| formula | space group | case | theory | result |
|---|---|---|---|---|
| La3AlC | Pm-3m | - | derived from VASP (SCAN) and from the RPA on formation and cohesion (on r²SCAN's orbitals) | abs(ΔEf(RPA) − ΔEf(DFT)) 0.08 eV per atom |
| Bi2Sb3P3 | P1, no. 1 | - | r²SCAN+rVV10 | formation energy per atom 0.01 eV per atom |
| MgCo2Be8Si | I-42d, no. 122 | - | DFT-r2SCAN | incompressibility 149 GPa |
| Sc4Si3 | Pmc21 | - | DFT-r2SCAN | calculated density 3.28 g cm⁻³; E_hull (compound itself excluded from the hull) 34 meV/atom; cohesive energy of the solid 5.10 eV per atom; density of states at the Fermi energy 0.75 per eV per atom |
| Ca3MgSe4 | Pm-3m, no. 221 | - | DFT-HSE06 | theoretical minimum direct band gap 2.04 eV; theoretical SOC-corrected band gap 1.89 eV |
| Cr3W2O15 | I-4, no. 82 | - | DFT-HSE06 | theoretical energy band gap 3.53 eV |
| Mg2Fe2SnGe | P4mm, no. 99 | - | DFT-PBEsol | formation energy per atom -0.09 eV per atom |
| NbPTe3Se | P-1, no. 2 | - | r²SCAN+rVV10 | calculated density 5.95 g cm⁻³; E_hull (compound itself excluded from the hull) 68 meV/atom; cohesive energy of the solid 3.80 eV per atom; density of states at the Fermi energy 0.22 per eV per atom |
| palladium aluminate | P42/mcm, no. 132 | - | DFT-r2SCAN | calculated density 4.40 g cm⁻³; E_hull (compound itself excluded from the hull) 166 meV/atom; cohesive energy of the solid 5.60 eV per atom |
| BaBiCuF7 | P21/c, no. 14 | - | DFT-r2SCAN | formation energy per atom -2.87 eV per atom |
| K5Sr3Nb4Mo4O24 | C2, no. 5 | double counting: following, bands: pbesol, kelvin: 600 | PBEsol+DMFT at 600 K, paramagnetic | DMFT spectral gap in the paramagnetic state 0.0 eV; DFT+DMFT mass enhancement factor 1.50; γ per formula unit (DMFT) 71.0 mJ/(mol K²); largest persistent on-site moment along one axis in the paramagnetic DMFT solution 0.56 μ_B; largest unscreened (instantaneous) local moment along one axis within DMFT 1.72 μ_B |
| NaCdAs | P63mc | - | derived from the RPA on a second structure type (on r²SCAN's orbitals) | absolute value of the energy difference ΔE with respect to the half-Heusler (C1_b) polymorph in the random-phase approximation 13 meV/atom |
| MgSi3 | P21/m | - | DFT-r2SCAN | formation energy per atom 0.00 eV per atom |
| InTiWN2 | Amm2 | - | DFT-r2SCAN | formation energy per atom -0.91 eV per atom |
| Ti4GeSi7 | P-1, no. 2 | - | PBEsol+DMFT at 600 K with a fixed double counting, paramagnetic | DMFT spectral gap in the paramagnetic state 0.0 eV; DFT+DMFT mass enhancement factor 1.12; γ per formula unit (DMFT) 7.6 mJ/(mol K²); largest unscreened (instantaneous) local moment along one axis within DMFT 1.64 μ_B; largest persistent on-site moment along one axis in the paramagnetic DMFT solution 0.09 μ_B |
| Ni10Si3O16 | R-3m | - | r²SCAN+U | V/N 9.4 A^3/atom |